MoSSe, sheet, +1.2% biaxial strain in its plane by DFT-PBEsol → lowest optical phonon at the zone centre (negative if imaginary) 119.7 cm⁻¹
orthorhombic Al4CoIr (Cmmm) by MACE-MPA-0 (machine-learned potential) → lowest optical phonon at the zone centre (negative if imaginary) 95.15 cm⁻¹
tetragonal GaO4Ta (I41/amd) by DFT-r2SCAN → lowest optical phonon at the zone centre (negative if imaginary) 117.9 cm⁻¹
orthorhombic CCsNS (Pnma), +3.6% [010]/[001] shear strain by DFT-PBEsol → lowest optical phonon at the zone centre (negative if imaginary) 28.79 cm⁻¹, mean electronic relative permittivity 2.927, long-wavelength refractive index (mean over directions) 1.711
rhombohedral AlInSb2 (R3m), +2.25% [11-20]/[0001] shear strain by PET-OMat-S (machine-learned potential) → lowest optical phonon at the zone centre (negative if imaginary) 35.71 cm⁻¹
tetragonal AlCuTe2 (I-42d), -1.2% uniaxial strain parallel to [110] by SevenNet-l3i5 (machine-learned potential) → lowest optical phonon at the zone centre (negative if imaginary) 57.31 cm⁻¹
orthorhombic AsInScTa (Pmmn) by PET-OMAD-S (machine-learned potential) → lowest optical phonon at the zone centre (negative if imaginary) -48.19 cm⁻¹
Cs2Zn3N2S (P6/mmm) by PET-OMat-S (machine-learned potential) → lowest optical phonon at the zone centre (negative if imaginary) -62.44 cm⁻¹
tetragonal F2Rb4Se2Sr (P4/mmm) by PET-MAD-S 1.6+D3(BJ) (machine-learned potential) → lowest optical phonon at the zone centre (negative if imaginary) -47.37 cm⁻¹
MgHgCu3S5 (R3m) by PET-OMat-S (machine-learned potential) → lowest optical phonon at the zone centre (negative if imaginary) 30.20 cm⁻¹
trigonal PtS4Sn (P3m1), +1.6% biaxial strain parallel to (0001) by PBE+D3(BJ) → lowest optical phonon at the zone centre (negative if imaginary) 30.25 cm⁻¹, mean electronic relative permittivity 11.45, long-wavelength refractive index (mean over directions) 3.383
hexagonal C2GeTi3 (P63/mmc) by DFT-r2SCAN → lowest optical phonon at the zone centre (negative if imaginary) 84.40 cm⁻¹
diamond (C), +4.5% uniaxial strain parallel to [001] by DFT-PBEsol → lowest optical phonon at the zone centre (negative if imaginary) 1233 cm⁻¹, mean electronic relative permittivity 5.876, long-wavelength refractive index (mean over directions) 2.424, birefringence (extraordinary less ordinary index) 0.115 [lab value: unstrained C (diamond, Fd-3m): electronic permittivity 5.5 (300 K), refractive index 2.41 (average index); unstrained C (graphite, P63/mmc): size of the birefringence 0.5 (single crystal)]
tetragonal BiCl6CuRb2 (P4/mmm) by PET-MAD-S 1.6 (machine-learned potential) → lowest optical phonon at the zone centre (negative if imaginary) -92.77 cm⁻¹
trigonal Se2Zr (P-3m1) by DFT (LDA) → lowest optical phonon at the zone centre (negative if imaginary) 105.6 cm⁻¹
orthorhombic Hf2O8VW (Cmmm) by PET-OMat-S (machine-learned potential) → lowest optical phonon at the zone centre (negative if imaginary) 71.79 cm⁻¹
hexagonal B2Ta by DFT-PBE → lowest optical phonon at the zone centre (negative if imaginary) 403.8 cm⁻¹
Ag2GaAlO4 (P-3m1) by DFT-PBEsol → lowest optical phonon at the zone centre (negative if imaginary) 41.31 cm⁻¹, mean electronic relative permittivity 6.091, long-wavelength refractive index (mean over directions) 2.468, birefringence (extraordinary less ordinary index) -0.164
cubic Mo2NbTa (Fm-3m), using the NbWMo2 cell parameters by DFT-PBEsol → lowest optical phonon at the zone centre (negative if imaginary) 198.8 cm⁻¹
3C-CSi, -1% uniaxial strain parallel to [001] by Tersoff (force field) → lowest optical phonon at the zone centre (negative if imaginary) 989.4 cm⁻¹
Hg2SeTe (P-4m2), -1.5% uniaxial strain along [001] by MACE-MPA-0 (machine-learned potential) → lowest optical phonon at the zone centre (negative if imaginary) 20.26 cm⁻¹
trigonal O4SiTi (P-3m1) by rigid-ion Morse (force field) → lowest optical phonon at the zone centre (negative if imaginary) -173.9 cm⁻¹
rhombohedral HgPbS5Zn3 (R3m) by SevenNet-l3i5+D3(BJ) (machine-learned potential) → lowest optical phonon at the zone centre (negative if imaginary) -28.56 cm⁻¹
Ca3CTe (Pm-3m) by PET-OMat-S (machine-learned potential) → lowest optical phonon at the zone centre (negative if imaginary) 55.64 cm⁻¹